According to LDA, rhombohedral La2STe2 (No. 166) has a hole mass (harmonic mean over directions) of 1.300 m_e.
According to PBEsol, tetragonal GeInLiS4 (No. 82) (remark: doubtful) has a hole mass (harmonic mean over directions) of 1.001 m_e and an elastic constant C44 of 21.36 GPa.
At the GLLB-SC level, orthorhombic S2Sc2Te (No. 71) (biaxial ε∥ = +1.5%, (001) plane) shows a hole mass (harmonic mean over directions) of 0.344 m_e.
According to rev-vdW-DF2, trigonal Hf2S5SeSn (No. 156) (biaxial ε∥ = -1.5%, (0001) plane) (remark: doubtful: the gap is so narrow that the bands may be inverted) has a hole mass (harmonic mean over directions) of 0.295 m_e.
According to TPSS, orthorhombic Al3Ga2P8Sc3 (No. 35) (biaxial ε∥ = +1.6%, (001) plane) has a hole mass (harmonic mean over directions) of 1.602 m_e.
According to HSE06, monoclinic BaCd2K2S4 (No. 12) (remark: doubtful) has a hole mass (harmonic mean over directions) of 1.133 m_e.
According to r2SCAN+D3(BJ), monoclinic C14H8S6 (No. 14) (at 1 GPa) has a hole mass (harmonic mean over directions) of 1.965 m_e.
According to TASK, orthorhombic OSn (No. 31) (biaxial ε∥ = -0.5%, (100) plane) has a hole mass (harmonic mean over directions) of 0.736 m_e.
According to rVV10, monoclinic C7H8S (No. 4) has a hole mass (harmonic mean over directions) of 6.420 m_e.
According to PBEsol, HMnOI (Pmc21) (-3% biaxial strain in the (010) plane, other dimensions held) has a hole mass (harmonic mean over directions) of 0.489 m_e, a largest spin moment on one atom of 4.331 μB, an energy relative to the unstrained cell of 10.95 meV/atom and a mean in-plane stress, positive in tension of -3.748 GPa.
According to MS-PBEl, tetragonal Ga2Te5 (No. 87) (+2% axial strain in the [100] direction) (remark: doubtful) has a hole mass (harmonic mean over directions) of 0.422 m_e.
At the HLE17 level, In7NP6 (I-4m2) shows a hole mass (harmonic mean over directions) of 0.152 m_e.
At the r2SCAN level, orthorhombic AlKO2 (remark: doubtful) shows a hole mass (harmonic mean over directions) of 3.976 m_e.
At the LDA level, orthorhombic C6H13ClN2 (No. 36) (remark: doubtful) shows a hole mass (harmonic mean over directions) of 5.506 m_e.
According to r2SCAN, Hg3Mg5S7Se (P3m1) (+1% biaxial strain in the (0001) plane) has a hole mass (harmonic mean over directions) of 0.442 m_e, an energy relative to the unstrained cell of 1.416 meV/atom and a mean in-plane stress, positive in tension of 0.950 GPa.
At the MS2 level, trigonal LiNaS4Sc2 (No. 156) (biaxial ε∥ = -4.5%, (0001) plane) shows a hole mass (harmonic mean over directions) of 0.506 m_e.
At the PBEsol level, tetragonal BSb (No. 136) (under +2.4% shear between [110] and [001]) shows a hole mass (harmonic mean over directions) of 0.292 m_e, an energy relative to the unstrained cell of 2.410 meV/atom and a shear stress of 1.745 GPa.
At the r2SCAN level, monoclinic C5Si4Sn (No. 8) shows a hole mass (harmonic mean over directions) of 0.615 m_e.
According to rev-vdW-DF2, monoclinic AsLiO2 (No. 11) (remark: doubtful) has a hole mass (harmonic mean over directions) of 1.630 m_e.
According to r2SCAN, monoclinic Ag2Ga2S5Zn (No. 8) has a hole mass (harmonic mean over directions) of 0.834 m_e.
According to TPSS, tetragonal Ba4O12TiZr3 (No. 123) (at 2 GPa) (remark: doubtful) has a hole mass (harmonic mean over directions) of 1.415 m_e.
At the r2SCAN+D4 level, monoclinic C4H6O2 (No. 14) (remark: doubtful: the cell isn't fully relaxed) shows a hole mass (harmonic mean over directions) of 4.722 m_e.
According to MS2, ZnAl4As4S (R3m) has a hole mass (harmonic mean over directions) of 0.361 m_e.
At the r2SCAN level, hafnon (HfO4Si) (+0.5% axial strain in the [001] direction) (remark: doubtful: two programs disagree under PBEsol) shows a hole mass (harmonic mean over directions) of 2.226 m_e.